Within HSE06 ΔSCF on r²SCAN+rVV10 geometries, a C atom (bonded to 3 H and N; one of 6 alike) of intact adsorbed SiH(NMe2)3 on monoclinic HfO2(-111) hydroxylated to 2.3 bridged and 2.3 terminal OH groups/nm² (coverage 0.76 per nm²) (remark: its lab check passed, but had no case like this) is found to have a core-level C 1s binding energy (from the vacuum level of the adsorbate-free surface, calibrated to one measured line) of 290.54 eV. a-InGaZnO4 + 1 H2O (incorporated molecularly or as 2 OH) (charge 0, as two hydroxyls, with O bonded to Ga at 1.96 Å, Zn at 2.12 Å, In at 2.40 Å, and O bonded to Ga at 1.98 Å, Zn at 1.99 Å) was studied in r2SCAN meta-GGA (remark: a learned potential made the glass), where its highest harmonic wavenumber of the defect's atoms, with the host held equals 3203 cm-1 and its mean Bader charge of that O equals -1.29 e. Within rev-vdW-DF2//r²SCAN+rVV10, the etch step (*O)2SiF2 + H(g) → (*O)SiHF2 + *O• (H• breaking the Si-O back bond, from the Si side; once the site has reacted with 1 HF) on crystalline SiO2 in the α-cristobalite form, (101) face, with 4.9 F atoms/nm² (1.63 nm² cell) (remark: r2SCAN+rVV10 missed its lab check on barriers; semilocal DFT tends to lower or remove radicals' barriers) is found to have an activation barrier (from the adsorbed state) of 1.89 eV, a transition-state energy (relative to the separated reactants) of 1.82 eV, a reverse barrier (from an intermediate) of 0.31 eV and an overall barrier (largest rise from any state to a later one) of 1.89 eV. CCCC on Ru(10-15) was studied in rev-vdW-DF2 (remark: this method missed its lab check), where its formation energy (against CH4(g) and H2(g)) equals 4.96 eV. A surface Cu atom (bonded to 9 Cu, and to Cl of the adsorbate; level with the adsorbate-free surface's top heavy atom; one of 3 alike) beside reacted ZnCl2 (split into ClZn (on Cu) and Cl (on Cu)) on clean Cu(111) surface (coverage 1.14 per nm²) was studied in RPBE ΔSCF on r²SCAN+rVV10 geometries (remark: its lab check passed, but had no case like this; other products may be lower), where its core-level Cu 2p3/2 binding energy (from the Fermi level, calibrated to one measured line) equals 932.56 eV and its core-level Cu 2p3/2 binding-energy shift (relative to the substrate's own line) equals -0.25 eV. A C atom (bonded to 1 N at 1.54 Å and 3 Si at 1.90 to 1.94 Å; bonded to the added N; 3.7 Å into the 4H-SiC from the interface at the Si face (0001) of 4H-SiC) at a C vacancy with 3 N in place of 3 Si beside it (charge -3; 3.8 Å into the 4H-SiC from the interface at the Si face (0001) of 4H-SiC) in a stack of SiO2 on the {0001} faces of 4H-SiC was studied in r²SCAN ΔSCF on HSE06 geometries (remark: atoms' shifts narrowly missed their lab check; one small model of the interface; includes a wider rearrangement of the stack; atoms move off their sites), where its core-level C 1s binding-energy shift (relative to the mean line inside the 4H-SiC without the defect) equals 0.28 eV. Within rev-vdW-DF2, loss of the cyclo-CCHCHCHCH ligand from Mo(cyclo-CCHCHCHCH)(CO)2(NO)* to the Mo(111) surface, leaving Mo(CO)2(NO)* (remark: this method puts whole depositions too far uphill) is found to have a reaction energy (each species adsorbed separately) of -0.53 eV. the gas-phase reaction MeCpH → cyclo[C(CH2)CH2CHCHCH] + H (MeCpH: 1-methylcyclopentadiene) was studied in rev-vdW-DF2//PBE0-D3(BJ) (remark: not checked against measurements), where its reaction enthalpy at 298 K equals 330.6 kJ/mol. the gas-phase reaction MoOF4 + B(OH)(OSiH3)2 → Mo(OB(OSiH3)2)(OH)F4 (second reactant: a molecular model of boron's hydroxyl; surface modeled: silica) was studied in ωB97X-D3(BJ), where its reaction entropy at 298 K and 1 bar equals -177.6 J/(mol K) and its zero-point contribution to the reaction enthalpy equals 1.8 kJ/mol.